1. R-3m PtCoO2(0001) on P63/mmc SrAgP(0001): r2SCAN+rVV10 (remark: this method failed a lab check: work of separation) work of separation 3.91 J/m²
2. Ir (111)/ZnO (10−10) stack: r2SCAN+rVV10 (remark: this method failed a lab check: a work of adhesion's change between two substrates) work of separation 1.70 J/m², work of adhesion (at most twice the metal's surface energy) 1.70 J/m², contact angle 115 degrees
3. BeTe (110) [F-43m] with an AlInP2 (112) [P-4m2] [zincblende (110)] overlayer: r2SCAN+rVV10 work of separation 1.58 J/m², shortest distance across 2.14 Å, interface dipole 0.00 eV
4. YCu5 (11-21) [P6/mmm] with a WSi2 (101) [I4/mmm] overlayer: r2SCAN+rVV10 work of separation 3.21 J/m², shortest distance across 2.27 Å, contact potential 1.12 eV
5. Ge (110) [Fd-3m] with a PbZrO3 (001) [Pbam] overlayer: r2SCAN+rVV10 work of separation 0.92 J/m², shortest distance across 1.88 Å, interface dipole -1.43 eV
6. Na (110)/tetragonal zirconia-structured HfO2 (001) stack: r2SCAN+rVV10 (remark: this method failed a lab check: a work of adhesion's change between two substrates) work of separation 0.71 J/m², work of adhesion (at most twice the metal's surface energy) 0.53 J/m², contact angle 0 degrees
7. CaO (100) [Fm-3m] with a Mo2N (001) [I4_1/amd] overlayer: r2SCAN+rVV10 (remark: this method failed a lab check: work of separation) work of separation 0.93 J/m²
8. Pb2OClF (010) [Cmme] with a Cs2Se3 (010) [Cmc2_1] overlayer: r2SCAN+rVV10 work of separation 0.25 J/m², shortest distance across 3.55 Å, interface dipole -1.29 eV
9. Mo2C (010) [Pbcn] with an In (001) [I4/mmm] overlayer: r2SCAN+rVV10 work of separation 2.83 J/m², shortest distance across 2.37 Å, contact potential -0.26 eV
10. NdB6 (111) [Pm-3m] with a B13C2 (0001) [R-3m] overlayer: r2SCAN+rVV10 work of separation 3.76 J/m², shortest distance across 1.72 Å, contact potential 1.37 eV
11. BaBr2 (001) [Pnma] with a TbAs (100) [Fm-3m] overlayer: r2SCAN+rVV10 (remark: this method failed a lab check: work of separation) work of separation 0.55 J/m²
12. Mg2V2O7 (001) [P-1] with a NdZn (100) [Pm-3m] overlayer: r2SCAN+rVV10 (remark: this method failed a lab check: work of separation) work of separation 2.58 J/m²
13. P63/mmc Ti2AlC(0001) on P4/mbm YB4(100): r2SCAN+rVV10 work of separation 3.14 J/m², shortest distance across 2.31 Å, contact potential 1.05 eV
14. P-3m1 Ta2C(01-11) on P-6m2 WN(10-10): r2SCAN+rVV10 work of separation 3.01 J/m², shortest distance across 2.07 Å, contact potential -0.60 eV
15. AlGa3N4 (010) [Cm] [wurtzite (11-20)] with a SrSb2O6 (10-12) [P-31m] overlayer: r2SCAN+rVV10 work of separation 1.82 J/m², shortest distance across 1.84 Å, interface dipole -0.62 eV
16. Ni(001) on AlN(10−10) (wurtzite structure): r2SCAN+rVV10 (remark: this method failed its lab check) work of separation 2.90 J/m², work of adhesion (at most twice the metal's surface energy) 2.90 J/m², contact angle 90 degrees
17. Ni(001) on HfSiO4(101) (zircon structure): r2SCAN+rVV10 (remark: this method failed a lab check: a work of adhesion's change between two substrates) work of separation 1.57 J/m², work of adhesion (at most twice the metal's surface energy) 1.57 J/m², contact angle 117 degrees
18. WS2 (0001) [P6_3/mmc] with an YSi2 (001) [I4_1/amd] overlayer: r2SCAN+rVV10 (remark: this method failed a lab check: work of separation) work of separation 0.33 J/m²
19. Fd-3m MgCu2(111) on P-3m1 HfS2(0001): r2SCAN+rVV10 (remark: this method failed a lab check: work of separation) work of separation 1.01 J/m²
20. HfS3 (001) [P2_1/m] with a Co (110) [Fm-3m] overlayer: r2SCAN+rVV10 (remark: this method failed a lab check: work of separation) work of separation 1.84 J/m²
21. GeSb2Te4 (0001) [R-3m] with a Cu (111) [Fm-3m] overlayer: r2SCAN+rVV10 (remark: this method failed a lab check: work of separation) work of separation 1.10 J/m²
22. Al6Ge5 (11-20) [R-3c] with a HfSi (001) [Pnma] overlayer: r2SCAN+rVV10 (remark: this method failed a lab check: work of separation) work of separation 2.66 J/m²
23. AlInN2 (100) [Pmc2_1] [wurtzite (11-20)] with a Ba3Nb2O8 (0001) [R-3m] overlayer: r2SCAN+rVV10 work of separation 0.92 J/m², shortest distance across 1.85 Å, interface dipole -3.51 eV
24. HfN (100) [Fm-3m] with a Pb (100) [Fm-3m] overlayer: r2SCAN+rVV10 work of separation 1.31 J/m², shortest distance across 2.69 Å, contact potential 1.64 eV